{"formula": "amorphous SiO₂ with 4.1 Si-CH₃ groups/nm²", "case": "reacted InMe3 (split into C2H6In (on O) and CH3 (on Si)), coverage 0.69 per nm²", "xc": "r2SCAN on r2SCAN+rVV10 geometries", "remark": "one small patch, and a learned potential made the glass; other products may be lower", "shift of the vacuum level by the adsorbate (relative to the adsorbate-free surface) [eV]": -0.56}
{"formula": "Si(111) surface with each outermost Si atom capped by one H atom", "case": "adsorbed product of the step Si-H* + SiMe3(NMe2) → Si-SiMe3* + HNMe2, coverage 0.87 per nm²", "xc": "r2SCAN on r2SCAN+rVV10 geometries", "remark": "the product may have lower forms", "shift of the vacuum level by the adsorbate (relative to the adsorbate-free surface) [eV]": -0.34}
{"formula": "HfO₂(001) (monoclinic, aminated, 3.8 bridging NH₂ + 3.8 bridging OH per nm²)", "case": "reacted SiMe3Cl (split into C3H9Si (on N) and Cl (on Hf)), coverage 0.95 per nm²", "xc": "r2SCAN on r2SCAN+rVV10 geometries", "remark": "the surface is metastable, as it has a lower form; other products may be lower", "shift of the vacuum level by the adsorbate (relative to the adsorbate-free surface) [eV]": 0.14}
{"formula": "bare β-Si3N4(0001)", "case": "reacted AlMe3 (split into Al (on N) and 3 × CH3 (on Si)), coverage 0.67 per nm²", "xc": "r2SCAN on r2SCAN+rVV10 geometries", "remark": "the surface is metastable, as it has a lower form; other products may be lower", "shift of the vacuum level by the adsorbate (relative to the adsorbate-free surface) [eV]": -0.51}
{"formula": "hydroxylated α-Al2O3(0001), with 15.3 bridging OH per nm²", "case": "adsorbed product of the step O-H* + O-SiHCl2* → (O)2SiHCl* + HCl (earlier: SiHCl3 binds at O-H and loses Cl as HCl), coverage 0.73 per nm²", "xc": "r2SCAN on r2SCAN+rVV10 geometries", "remark": "the product may have lower forms", "shift of the vacuum level by the adsorbate (relative to the adsorbate-free surface) [eV]": 0.70}
{"formula": "bare monoclinic-phase ZrO₂ (1̄11) substrate", "case": "intact adsorbed Mo(CO)6, coverage 0.75 per nm²", "xc": "r2SCAN on r2SCAN+rVV10 geometries", "shift of the vacuum level by the adsorbate (relative to the adsorbate-free surface) [eV]": 0.56}